{"formula": "BaPbO₂", "sg": "#15", "xc": "r2SCAN+rVV10", "formation energy from the elements [eV per atom]": -2.09}
{"formula": "Li₂HgGeSe₄", "sg": "#121", "xc": "DFT-HSE06", "formation energy from the elements [eV per atom]": -0.76}
{"formula": "Pb₂BiNbO₆", "sg": "#146", "xc": "DFT-HSE06", "formation energy from the elements [eV per atom]": -1.65}
{"formula": "Pd₃TlPbS₂", "sg": "#166", "xc": "DFT-r2SCAN", "formation energy from the elements [eV per atom]": -0.44}
{"formula": "Hg₈Nb₈O₂₅Se₃", "sg": "#81", "xc": "DFT-r2SCAN", "formation energy from the elements [eV per atom]": -1.98}
{"formula": "Ca₃P₂", "sg": "#62", "experiment": "Ca3P2 (phase not stated): formation enthalpy -120 kcal/mol", "xc": "DFT-r2SCAN", "formation energy from the elements [eV per atom]": -1.31}
{"formula": "Y₂Ag", "sg": "#140", "xc": "r2SCAN+rVV10", "formation energy from the elements [eV per atom]": -0.16}
{"formula": "Ni₄Ga₃", "sg": "#148", "xc": "DFT-r2SCAN", "formation energy from the elements [eV per atom]": -0.34}
{"formula": "Sr₄H₄I₃Br", "sg": "#99", "xc": "r2SCAN+rVV10", "formation energy from the elements [eV per atom]": -1.44}
{"formula": "K₂BaSnSe₄", "sg": "#121", "xc": "DFT-r2SCAN", "formation energy from the elements [eV per atom]": -1.39}
{"formula": "CaMg4Ge3", "sg": "P4/mmm", "xc": "DFT-r2SCAN", "formation energy from the elements [eV per atom]": -0.42}
{"formula": "NaSiO", "sg": "P-3m1", "xc": "rev-vdW-DF2", "formation energy from the elements [eV per atom]": -1.46}
{"formula": "PdBr₂", "sg": "#58", "experiment": "formation enthalpy -104 kJ/mol (PdCl2 type)", "xc": "r2SCAN+rVV10", "formation energy from the elements [eV per atom]": -0.37}
{"formula": "LaMg₂Si₂", "sg": "#139", "xc": "DFT-r2SCAN", "formation energy from the elements [eV per atom]": -0.50}
{"formula": "K₆Au₂SiO₄", "sg": "#216", "xc": "r2SCAN+rVV10", "formation energy from the elements [eV per atom]": -1.38}
{"formula": "YZn₆Ga₂", "sg": "#123", "xc": "r2SCAN+rVV10", "formation energy from the elements [eV per atom]": -0.26}
{"formula": "AlAsS₄", "sg": "#82", "xc": "rev-vdW-DF2", "formation energy from the elements [eV per atom]": -0.45}
{"formula": "NaSiBO₄", "sg": "#161", "xc": "r2SCAN+rVV10", "formation energy from the elements [eV per atom]": -2.67}
{"formula": "LiCeNSe", "sg": "#129", "xc": "r2SCAN+D4", "formation energy from the elements [eV per atom]": -1.75}
{"formula": "Ra₂PbBi₂", "sg": "#71", "xc": "r2SCAN+rVV10", "formation energy from the elements [eV per atom]": -0.79}
{"formula": "K₃MoOHS₄", "sg": "#31", "xc": "r2SCAN+rVV10", "formation energy from the elements [eV per atom]": -1.28}
{"formula": "Li₂AgSb", "sg": "#225", "xc": "DFT-HSE06", "formation energy from the elements [eV per atom]": -0.47}
{"formula": "HgZn₂Cl₆", "sg": "#5", "xc": "r2SCAN+rVV10", "formation energy from the elements [eV per atom]": -1.20}
{"formula": "Ba₂RhBi₂", "sg": "#44", "xc": "DFT-r2SCAN", "formation energy from the elements [eV per atom]": -0.73}